CH₃CC adsorbed on the Al/Ir-terminated IrAl(110) surface by RPBE//rev-vdW-DF2 (remark: the same calculation in rev-vdW-DF2 missed its lab check) -> E_f (vs. CH₄(g), H₂(g)) 4.20 eV